Computed values

At the DFT-r2SCAN level, Ta2Ni2Rh (P4/mbm) shows a nearest neighbours (Ni–Ni) of 2.37 Å, a nearest neighbours (Ta–Ni) of 2.45 Å and a nearest neighbours (Ni–Rh) of 2.65 Å.
At the DFT-r2SCAN level, Mo₃Cr (Cmmm) shows a field gradient Vzz (Cr) of 2.05 ×10²¹ V/m², a field gradient's asymmetry (Cr) of 0.39, a quadrupole coupling size (Cr) of 7.42 MHz and a highest NQR line (Cr) of 3.81 MHz.
At the DFT-r2SCAN level, Ca₂Ga (Pnma) (remark: metallic, and in good metals electrons carry most of the heat) shows a bulk over shear modulus of 1.79, a longitudinal sound speed of 4.37 km/s, a transverse sound speed of 2.47 km/s, a mean sound speed of 2.75 km/s, a Debye temperature of 266 K and a minimum lattice thermal conductivity of 0.55 W/(m K).
According to r²SCAN+rVV10, IrN₂Cl₄ (P-1) has a nearest neighbours (N–N) of 1.09 Å and a nearest neighbours (Ir–Cl) of 2.28 Å.
At the r²SCAN+rVV10 level, C₈H₆N₄O₈ (P2₁/c) shows a mean Bader basin volume (C) of 9.1 Å³, a mean Bader basin volume (H) of 5.8 Å³, a mean Bader basin volume (O) of 14.9 Å³ and a mean Bader basin volume (N) of 9.9 Å³.
At the DFT-HSE06 level, Fr₂FeSe₂ (Ibam) shows a theoretical least direct gap of 2.52 eV and a theoretical band gap with spin-orbit coupling of 2.33 eV.
According to r²SCAN+rVV10, RbMg₄Bi₂Sb (P4/mmm) has a mean Bader charge (Rb) of 0.79 e, a mean Bader charge (Mg) of 1.52 e, a mean Bader charge (Bi) of -2.15 e and a mean Bader charge (Sb) of -2.55 e.
According to DFT-r2SCAN, Nb₁₂RhPt₃ (Pmmm) has a states at the Fermi level of 1.10 per eV per atom.
At the DFT-r2SCAN level, Ca₆PdAu₅ (Cmmm) shows a bulk modulus of 56 GPa.
At the DFT-r2SCAN level, Sc₃Ag₉Zn₂ (Immm) shows a width of hyperbolic range of 0.00 eV and a mean interband ε2 from 800 to 2500 nm of 44.
According to DFT-r2SCAN, La4Mg (I4/m) has an elastic constant (C16) of -4.4 GPa.
At the DFT-r2SCAN level, La₆Co₃Cu (P2₁/m) shows a resistivity times mean free path along worst axis of 78.0 ×10⁻¹⁶ Ω m².
According to DFT-r2SCAN, Cu₃SeS (P6₃mc) has a field gradient Vzz (Se) of -5.91 ×10²¹ V/m², a field gradient's asymmetry (Se) of 0.00, a field gradient Vzz (S) of 2.17 ×10²¹ V/m², a field gradient's asymmetry (S) of 0.00, a quadrupole coupling size (S) of 3.64 MHz and a highest NQR line (S) of 1.82 MHz.
At the DFT-HSE06 level, Rb₂(PF₆)Cl (C2/m) shows a theoretical least direct gap of 6.46 eV and a theoretical band gap with spin-orbit coupling of 6.36 eV.
At the DFT-r2SCAN level, Cu5In (C2/m) shows a plasma frequency of 8.56 eV, a rms Fermi velocity of 11.3 ×10⁵ m/s, a resistivity times mean free path of 7.80 ×10⁻¹⁶ Ω m², a lowest plasma frequency of 8.40 eV, a highest plasma frequency of 8.83 eV and a resistivity times mean free path along best axis of 7.29 ×10⁻¹⁶ Ω m².
At the r²SCAN+rVV10 level, Ca(NH₃)₂Br₂ (C2/m) shows a distance to the next valence band of 0.28 eV.
According to DFT-r2SCAN, Ni₂CuZn (P4/mmm) has a colour CIELAB (L*) of 82, a colour CIELAB (a*) of -2, a colour CIELAB (b*) of 8 and a colour CIELAB (C*) of 8.
According to DFT-r2SCAN, CaYGa (Cmcm) has an interband ε2 (0.5 eV) of 45, an interband ε2 (0.75 eV) of 35, an interband ε2 (1 eV) of 28, an interband ε2 (1.25 eV) of 18, an interband ε2 (1.5 eV) of 12 and an interband ε2 (2 eV) of 12.
At the DFT-r2SCAN level, W₃Rh₅ (Cmmm) shows a states at the Fermi level per eV per atom of its element (W 5d) of 0.82 and a states at the Fermi level per eV per atom of its element (Rh 4d) of 0.68.
According to DFT-r2SCAN, Ti₃PtC (Imma) has an interband ε2 (3 eV) of 17 and an interband ε2 (5 eV) of 12.
At the DFT-r2SCAN level, FrTcF6 (R-3m) shows a mean Bader charge (Fr) of 0.99 e, a mean Bader charge (Tc) of 2.72 e and a mean Bader charge (F) of -0.62 e.
At the r²SCAN+rVV10 level, Bi₃GaS₆ (Cmc2₁) shows a formation energy of -0.51 eV per atom.
According to r²SCAN+rVV10, C₄H₁₄Br₄N₂Pd (P2₁/c) has a gap slope with pressure of -147 meV/GPa, a theoretical gap slope with log volume of 2.87 eV, a theoretical least direct gap slope with log volume of 2.76 eV and a hydrostatic bulk modulus of 19.5 GPa.
According to r²SCAN+rVV10, bayerite Al(OH)3 (P21/c) has a hole mass (along [101]) of 5.2 m_e, a hole mass (along b) of 9.6 m_e and a hole mass (at 3° from [10−1]) of 10 m_e.